tetragonal scandium indium aluminum nitride ScInAl2N4 (No. 82), uniaxially strained by +2.4% along [001], zero transverse strain by DFT (PBEsol) => mean distance to the nearest neighbour 1.973 Å, shortest distance from N to its first shell of neighbours 1.918 Å, longest distance from N to its first shell of neighbours 2.174 Å
rhombohedral cobalt nickel silicide CoNiSi4 (No. 166), +2% biaxial strain in (10-10), no Poisson relaxation by DFT (PBEsol) => mean distance to the nearest neighbour 2.306 Å, shortest distance from Co to its first shell of neighbours 2.281 Å, longest distance from Co to its first shell of neighbours 2.355 Å
tetragonal ordered Hf0.75Zr0.25O2 (No. 115), in the Hf3TiO8 lattice by DFT (PBEsol) => mean distance to the nearest neighbour 2.059 Å, mean distance from the Zr site to its 4 nearest neighbours 2.063 Å
tetragonal calcium ruthenium niobium oxide Ca2RuNbO6 (No. 87), in the Sr2RuNbO6 lattice by DFT (PBE) => mean distance to the nearest neighbour 2.116 Å, mean distance from the Ca site to its 12 nearest neighbours 2.842 Å
hexagonal tantalum tin telluride TaSnTe4 (No. 187), under +1.5% shear between [11-20] and [0001] by rev-vdW-DF2 => mean distance to the nearest neighbour 2.944 Å, shortest distance from Ta to its first shell of neighbours 2.810 Å, longest distance from Ta to its first shell of neighbours 2.813 Å
GeSi4C5 (R3m), on the lattice of SnSi4C5 by DFT (PBE) => mean distance to the nearest neighbour 1.950 Å, mean distance from the Ge site to its 4 nearest neighbours 2.002 Å
tetragonal magnesium zinc oxide MgZn2O3 (No. 119), +2.4% biaxial strain in (001), no Poisson relaxation by DFT (PBEsol) => mean distance to the nearest neighbour 2.003 Å, shortest distance from Zn to its first shell of neighbours 2.003 Å, longest distance from Zn to its first shell of neighbours 2.007 Å
γ-HMnO2 (No. 14), under +1.5% shear between [100] and [010] by DFT (r2SCAN) => mean distance to the nearest neighbour 1.372 Å, shortest distance from O to its first shell of neighbours 1.015 Å, longest distance from O to its first shell of neighbours 1.576 Å
ordered TiS0.5Se1.5, freestanding sheet by DFT (PBEsol) => mean distance to the nearest neighbour 2.469 Å, height between the outermost atoms 3.266 Å, lattice constant a 3.394 Å, lattice constant b 5.876 Å, mean distance from the Ti site to its 6 nearest neighbours 2.522 Å
GeS, freestanding sheet, +1.6% in-plane uniaxial strain perpendicular to the shortest lattice vector, other dimensions fixed by DFT (PBEsol) => mean distance to the nearest neighbour 2.376 Å, height between the outermost atoms 2.423 Å, shortest distance from Ge to its first shell of neighbours 2.376 Å, longest distance from Ge to its first shell of neighbours 2.506 Å
lithium aluminum bromide LiAlBr4, freestanding sheet by DFT (PBE) => mean distance to the nearest neighbour 2.538 Å, height between the outermost atoms 2.970 Å, lattice constant a 3.761 Å, lattice constant b 6.635 Å, mean distance from the Br site to its 3 nearest neighbours 2.628 Å
monoclinic indium gallium aluminum nitride InGa3Al4N8 (No. 8), uniaxially strained by +1.5% along [001], zero transverse strain by DFT (r2SCAN) => mean distance to the nearest neighbour 1.921 Å, shortest distance from N to its first shell of neighbours 1.838 Å, longest distance from N to its first shell of neighbours 2.138 Å